Computed values

| Crystal | Symmetry | Case | Functional | Remark | Result |
|---|---|---|---|---|---|
| lithium tantalum oxide LiTaO3 | Pnma, No. 62 | Li-on-Ta antisite defect (LiTa) | r2SCAN with HSE06 band edges | further charges may be stable | no. of unpaired e⁻ (charge 0) 0.00; no. of unpaired e⁻ (charge -1) 1; no. of unpaired e⁻ (charge -4) 0.00 |
| barium lanthanum zinc oxide BaLa2ZnO5 | I4/mcm, No. 140 | Zr dopant on a La site (ZrLa) | r2SCAN with HSE06 band edges | further charges may be stable | no. of unpaired e⁻ (charge +1) 0.00; no. of unpaired e⁻ (charge 0) 1 |
| ilmenite-type LiNbO3 | - | N dopant on an O site (NO) | r2SCAN with HSE06 band edges | further charges may be stable | no. of unpaired e⁻ (charge +3) 2; no. of unpaired e⁻ (charge -1) 0.00 |
| copper niobium oxide CuNbO3 | P21/c, No. 14 | Cu-on-Nb antisite defect (CuNb) | r2SCAN with HSE06 band edges | further charges may be stable | no. of unpaired e⁻ (charge -2) 2; no. of unpaired e⁻ (charge -3) 1; no. of unpaired e⁻ (charge -4) 0.00 |
| NaLi3SiO4 | I41/a, No. 88 | Si vacancy (VSi) | r2SCAN with HSE06 band edges | further charges may be stable | no. of unpaired e⁻ (charge -3) 1; no. of unpaired e⁻ (charge -4) 0.00 |
| hexagonal Y2O3 | P-3m1, No. 164 | C dopant on an O site (CO), site at 0 0 0, multiplicity 1, Wyckoff letter a | r2SCAN with HSE06 band edges | further charges may be stable | no. of unpaired e⁻ (charge +4) 0.00; no. of unpaired e⁻ (charge +2) 2; no. of unpaired e⁻ (charge +1) 1; no. of unpaired e⁻ (charge 0) 2; no. of unpaired e⁻ (charge -1) 1; no. of unpaired e⁻ (charge -2) 0.00 |
| zinc vanadium oxide Zn4V2O9 | P21, No. 4 | Li dopant on a Zn site (Li_Zn), site at 0.26 0.38 0.74, multiplicity 2, Wyckoff letter a | r2SCAN with HSE06 band edges | - | no. of unpaired e⁻ (charge +1) 0.00; no. of unpaired e⁻ (charge 0) 1; no. of unpaired e⁻ (charge -1) 0.00 |
| strontium chromium nitride Sr2CrN3 | P-1, No. 2 | Sr vacancy (VSr), 2i site at (0.34, 0.56, 0.3) | r2SCAN with HSE06 band edges | further charges may be stable | no. of unpaired e⁻ (charge -1) 1; no. of unpaired e⁻ (charge -2) 0.00 |
| lithium lead oxide Li8PbO6 | R-3, No. 148 | O vacancy (VO) | r2SCAN with HSE06 band edges | further charges may be stable | no. of unpaired e⁻ (charge +2) 0.00; no. of unpaired e⁻ (charge +1) 1; no. of unpaired e⁻ (charge 0) 0.00 |
| Ag2VO2(AsO4) | P-1, No. 2 | Sr dopant on an Ag site (Sr_Ag), 2i site at (0.31, 0.6, 0.65) | r2SCAN with HSE06 band edges | further charges may be stable | no. of unpaired e⁻ (charge +1) 0.00; no. of unpaired e⁻ (charge 0) 1 |
| zinc indium gallium oxide ZnInGaO4 | R3m, No. 160 | Ce dopant on an In site (CeIn) | r2SCAN with HSE06 band edges | further charges may be stable | no. of unpaired e⁻ (charge +1) 0.00; no. of unpaired e⁻ (charge 0) 1 |
| indium bromide InBr3 | R-3, No. 148 | Zn dopant on an In site (ZnIn) | r2SCAN+rVV10 with HSE06 band edges | - | no. of unpaired e⁻ (charge +1) 0.00; no. of unpaired e⁻ (charge 0) 1; no. of unpaired e⁻ (charge -1) 0.00 |
| RbIO4 | I41/a | O vacancy | r2SCAN with HSE06 band edges | further charges may be stable | no. of unpaired e⁻ (charge +1) 1; no. of unpaired e⁻ (charge 0) 0.00 |
| Ga5As3S3 | Pmm2, No. 25 | Si dopant on a Ga site (SiGa), Wyckoff position 2g (0, 0.35, 0.03) | r2SCAN with HSE06 band edges | - | no. of unpaired e⁻ (charge +1) 0.00; no. of unpaired e⁻ (charge 0) 1; no. of unpaired e⁻ (charge -1) 0.00 |
| yttrium aluminum oxide Y4Al2O9 | P21/c, No. 14 | Cl dopant on an O site (ClO), 4e site (0.08, 0.51, 0.39) | r2SCAN with HSE06 band edges | - | no. of unpaired e⁻ (charge +1) 0.00; no. of unpaired e⁻ (charge 0) 1; no. of unpaired e⁻ (charge -1) 0.00 |
| 2H-MoSeS | P63mc | N on Se's site | r2SCAN+rVV10 with HSE06 band edges | - | no. of unpaired e⁻ (charge 0) 1; no. of unpaired e⁻ (charge -1) 0.00 |
| trigonal Se | P3121, No. 152 | N substitutional (NSe) | r2SCAN+rVV10 with HSE06 band edges | - | no. of unpaired e⁻ (charge +1) 0.00; no. of unpaired e⁻ (charge 0) 1; no. of unpaired e⁻ (charge -1) 0.00 |
| ScTaO4 | Pnc2 | Cl on O's site, site 4c at 0.19 0.21 0.29 | r2SCAN with HSE06 band edges | further charges may be stable | no. of unpaired e⁻ (charge +1) 0.00; no. of unpaired e⁻ (charge 0) 1 |
| CrVO4-type InPO4 | - | S dopant on an O site (SO), Wyckoff position 8g (0.24, 0.47, 0.25) | r2SCAN with HSE06 band edges | - | no. of unpaired e⁻ (charge +1) 1; no. of unpaired e⁻ (charge 0) 0.00 |
| hafnium titanium oxide HfTiO4 | P2/c, No. 13 | interstitial Ti (Ti_i) | r2SCAN with HSE06 band edges | further charges may be stable | no. of unpaired e⁻ (charge +4) 0.00; no. of unpaired e⁻ (charge +3) 1; no. of unpaired e⁻ (charge +2) 2; no. of unpaired e⁻ (charge +1) 1; no. of unpaired e⁻ (charge 0) 0.00 |
| Ba2ScO3F | I4mm | O vacancy, site 4b at 0 0.5 0.14 | r2SCAN with HSE06 band edges | further charges may be stable | no. of unpaired e⁻ (charge +2) 0.00; no. of unpaired e⁻ (charge +1) 1; no. of unpaired e⁻ (charge 0) 0.00 |
| BaSnSi3O9 | P-6c2, No. 188 | Si vacancy (VSi) | r2SCAN with HSE06 band edges | - | no. of unpaired e⁻ (charge +2) 0.00; no. of unpaired e⁻ (charge +1) 1; no. of unpaired e⁻ (charge 0) 2; no. of unpaired e⁻ (charge -1) 1; no. of unpaired e⁻ (charge -2) 0.00; no. of unpaired e⁻ (charge -3) 1 |
| 8H-ZnS | P63mc | Fe on Zn's site, site 2b at 1/3 2/3 0.12 | r2SCAN with HSE06 band edges | - | no. of unpaired e⁻ (charge +1) 5; no. of unpaired e⁻ (charge 0) 4; no. of unpaired e⁻ (charge -1) 3 |
| Ag4SiO4 | P42/n, No. 86 | interstitial O (O_i) | r2SCAN with HSE06 band edges | - | no. of unpaired e⁻ (charge -1) 1 |